{"formula": "elementary step SiClOC(CH3)(CHC(CH3)(O))* → acac* + SiCl* over the Co/Si-terminated CoSi(100) slab", "case": "acac: acetylacetonate", "xc": "harmonic transition-state theory on RPBE//rev-vdW-DF2", "remark": "the saddle has no imaginary mode on a rigid slab", "lg(k_fwd/s⁻¹) at 200 °C": 9.0, "lg(k_fwd/s⁻¹) at 300 °C": 9.8, "lg(k_fwd/s⁻¹) at 400 °C": 10.3, "300 °C reverse rate constant per site at unit coverages, log10(k/s⁻¹)": 10.3}
{"formula": "dissociation of adsorbed C2H5 into adsorbed C2H4 and H on Ru(0001)", "xc": "harmonic transition-state theory on RPBE//rev-vdW-DF2", "lg(k_fwd/s⁻¹) at 200 °C": 9.6, "lg(k_fwd/s⁻¹) at 300 °C": 10.1, "lg(k_fwd/s⁻¹) at 400 °C": 10.5, "300 °C reverse rate constant per site at unit coverages, log10(k/s⁻¹)": 7.7}
{"formula": "elementary step HCOOH* + iPr-amd* → HCOO* + HiPr-amd* over Cu(111)", "case": "HiPr-amd: N,N'-diisopropylacetamidine, iPr-amd: N,N'-diisopropylacetamidinate", "xc": "harmonic transition-state theory on r2SCAN+rVV10//rev-vdW-DF2", "remark": "the same calculation in rev-vdW-DF2 missed its lab check on barriers", "log10 of the site-normalized forward rate constant in s⁻¹ at unit coverages, 200 °C": 11.4, "log10 of the site-normalized forward rate constant in s⁻¹ at unit coverages, 300 °C": 11.4, "log10 of the site-normalized forward rate constant in s⁻¹ at unit coverages, 400 °C": 11.4, "300 °C reverse rate constant per site at unit coverages, log10(k/s⁻¹)": 7.0}
{"formula": "the reaction CH2C(O)CHC(CH2)O* + O* → CH2C(O)CHC(CH)O* + OH* on Rh(211)", "xc": "harmonic transition-state theory on rev-vdW-DF2", "remark": "this method missed its lab check on barriers", "log10 of the site-normalized forward rate constant in s⁻¹ at unit coverages, 200 °C": -0.9, "log10 of the site-normalized forward rate constant in s⁻¹ at unit coverages, 300 °C": 1.4, "log10 of the site-normalized forward rate constant in s⁻¹ at unit coverages, 400 °C": 3.1, "300 °C reverse rate constant per site at unit coverages, log10(k/s⁻¹)": -0.4}
{"formula": "dissociation of adsorbed SiH3OH into adsorbed SiH2OH and H on W(110)", "xc": "harmonic transition-state theory on optB88-vdW//rev-vdW-DF2", "remark": "the same calculation in rev-vdW-DF2 missed its lab check on barriers; it probably has a faster way to split", "lg(k_fwd/s⁻¹) at 200 °C": 12.9, "lg(k_fwd/s⁻¹) at 300 °C": 12.9, "lg(k_fwd/s⁻¹) at 400 °C": 13.0, "300 °C reverse rate constant per site at unit coverages, log10(k/s⁻¹)": 9.7, "log₁₀ of the surface reaction probability per collision from the gas phase at 300 °C": 0.0}
{"formula": "elementary step MoO2Cl2(ads) + Si(ads) → MoO2Cl(ads) + SiCl(ads) on the Si-terminated (110) surface of Mo3Si", "xc": "harmonic transition-state theory on rev-vdW-DF2", "remark": "this method missed its lab check on barriers; the barrier may be too low, as DFT didn't follow the whole path", "log10 of the site-normalized forward rate constant in s⁻¹ at unit coverages, 200 °C": 3.7, "log10 of the site-normalized forward rate constant in s⁻¹ at unit coverages, 300 °C": 5.2, "log10 of the site-normalized forward rate constant in s⁻¹ at unit coverages, 400 °C": 6.3, "300 °C reverse rate constant per site at unit coverages, log10(k/s⁻¹)": 4.7}
{"formula": "dissociation of adsorbed MoO(CH3)Cl into adsorbed MoO(CH3) and Cl on Mo(110)", "xc": "harmonic transition-state theory on RPBE//rev-vdW-DF2", "lg(k_fwd/s⁻¹) at 200 °C": 12.9, "lg(k_fwd/s⁻¹) at 300 °C": 13.0, "lg(k_fwd/s⁻¹) at 400 °C": 13.1, "300 °C reverse rate constant per site at unit coverages, log10(k/s⁻¹)": 8.3}
{"formula": "reaction Ir(acac)(CO)2* → Ir(CH3C(O)CC(CH3)O)(CO)2* + H* on Ir(111) precovered with 5.0 O per nm²", "case": "1.61 nm² cell, acac: acetylacetonate", "xc": "harmonic transition-state theory on rev-vdW-DF2", "remark": "this method missed its lab check on clean surfaces' barriers", "lg(k_fwd/s⁻¹) at 200 °C": 0.0, "lg(k_fwd/s⁻¹) at 300 °C": 2.2, "lg(k_fwd/s⁻¹) at 400 °C": 3.7, "300 °C reverse rate constant per site at unit coverages, log10(k/s⁻¹)": 0.1, "log10 of the reactive sticking probability at 300 °C, assuming no blocking by the layer": 0.0}
{"formula": "elementary step AlH3Cl* → AlH3* + Cl* at the Al/Rh-terminated (110) surface of RhAl", "xc": "harmonic transition-state theory on RPBE//rev-vdW-DF2", "lg(k_fwd/s⁻¹) at 200 °C": 6.7, "lg(k_fwd/s⁻¹) at 300 °C": 7.8, "lg(k_fwd/s⁻¹) at 400 °C": 8.6, "300 °C reverse rate constant per site at unit coverages, log10(k/s⁻¹)": 10.1}
{"formula": "the reaction Cu(acac)2* + H* → Cu(acac)* + Hacac* on Al-terminated θ-CuAl2(001)", "case": "Hacac: acetylacetone (enol), acac: acetylacetonate", "xc": "harmonic transition-state theory on rev-vdW-DF2", "remark": "this method missed its lab check on barriers; a bond is so stretched that an adsorbate may be little more than its pieces; the barrier may be far too high, as the path may not begin at the reactant's lowest pose", "log10 of the site-normalized forward rate constant in s⁻¹ at unit coverages, 200 °C": -8.4, "log10 of the site-normalized forward rate constant in s⁻¹ at unit coverages, 300 °C": -4.6, "log10 of the site-normalized forward rate constant in s⁻¹ at unit coverages, 400 °C": -1.9}
{"formula": "the reaction cyclo[C(CH2CH3)(SiCl)CHCHCHCH]* → (EtCp)* + SiCl* on Ni-terminated δ-Ni2Si(100) (axes b < a < c)", "xc": "harmonic transition-state theory on RPBE//rev-vdW-DF2", "remark": "a lower path, on which other bonds change too, may exist", "lg(k_fwd/s⁻¹) at 200 °C": 3.4, "lg(k_fwd/s⁻¹) at 300 °C": 5.1, "lg(k_fwd/s⁻¹) at 400 °C": 6.3, "300 °C reverse rate constant per site at unit coverages, log10(k/s⁻¹)": -0.6}
{"formula": "surface decomposition of SiH3F* to SiH3* + F* on the Si termination of TaSi2(10-12)", "xc": "harmonic transition-state theory on RPBE//rev-vdW-DF2", "lg(k_fwd/s⁻¹) at 200 °C": 7.2, "lg(k_fwd/s⁻¹) at 300 °C": 8.2, "lg(k_fwd/s⁻¹) at 400 °C": 8.8, "300 °C reverse rate constant per site at unit coverages, log10(k/s⁻¹)": 6.9, "log₁₀ of the surface reaction probability per collision from the gas phase at 300 °C": -6.1}
{"formula": "OH(a) → H(a) + O(a) dissociation step on the Al/Ir-terminated IrAl(110) facet", "xc": "harmonic transition-state theory on RPBE//rev-vdW-DF2", "lg(k_fwd/s⁻¹) at 200 °C": 4.6, "lg(k_fwd/s⁻¹) at 300 °C": 6.1, "lg(k_fwd/s⁻¹) at 400 °C": 7.1, "300 °C reverse rate constant per site at unit coverages, log10(k/s⁻¹)": 1.8}
{"formula": "the reaction AlCpI* → Al(Cp)* + I* on Al/Co-terminated CoAl(110)", "xc": "harmonic transition-state theory on rev-vdW-DF2", "remark": "this method missed its lab check on barriers; close to its periodic image, so may depend on the cell's size; an earlier saddle may be higher", "lg(k_fwd/s⁻¹) at 200 °C": 8.7, "lg(k_fwd/s⁻¹) at 300 °C": 9.3, "lg(k_fwd/s⁻¹) at 400 °C": 9.7, "300 °C reverse rate constant per site at unit coverages, log10(k/s⁻¹)": 5.3}
{"formula": "CH3C(O)CHCCH2(a) → CH3C(CH)O(a) + CH2C(a) at the Si-terminated NiSi2(111) surface", "xc": "harmonic transition-state theory on rev-vdW-DF2", "remark": "this method missed its lab check on barriers", "lg(k_fwd/s⁻¹) at 200 °C": -1.6, "lg(k_fwd/s⁻¹) at 300 °C": 1.0, "lg(k_fwd/s⁻¹) at 400 °C": 2.8, "300 °C reverse rate constant per site at unit coverages, log10(k/s⁻¹)": 6.1, "log₁₀ of the surface reaction probability per collision from the gas phase at 300 °C": 0.0}
{"formula": "surface decomposition of NH3* to NH2* + H* on the Si termination of CoSi2(111)", "xc": "harmonic transition-state theory on rev-vdW-DF2", "remark": "this method missed its lab check on barriers; a stray imaginary mode, so a lower structure may lie near", "lg(k_fwd/s⁻¹) at 200 °C": 5.4, "lg(k_fwd/s⁻¹) at 300 °C": 6.8, "lg(k_fwd/s⁻¹) at 400 °C": 7.7, "300 °C reverse rate constant per site at unit coverages, log10(k/s⁻¹)": 3.8, "log₁₀ of the surface reaction probability per collision from the gas phase at 300 °C": -1.9}